{"compound": "BN (boron nitride)", "space_group": "F-43m", "system": "Cl at an interstitial site (Cl_i), defect charge +1, carrier-phonon scattering not included", "method": "PBEsol (partly with r²SCAN force constants) + T-matrix and Boltzmann transport", "remark": "the same calculation in r2SCAN missed its lab check on dopants that give free carriers; the defect's scattering is probably a little low; may not be converged in the phonon mesh; from a small supercell, whose images affect the defect strongly; rough, as an atom is too loosely held to be harmonic; rough, as its distortion may be an artifact of one k-point", "lattice thermal conductivity at 300 K (1e17 defects/cm³) [W/(m K)]": 864, "lattice thermal conductivity at 300 K (1e18 defects/cm³) [W/(m K)]": 831, "lattice thermal conductivity at 300 K (1e19 defects/cm³) [W/(m K)]": 643, "lattice thermal conductivity at 300 K (1e20 defects/cm³) [W/(m K)]": 250, "lattice thermal conductivity at 300 K (1e21 defects/cm³) [W/(m K)]": 47.4}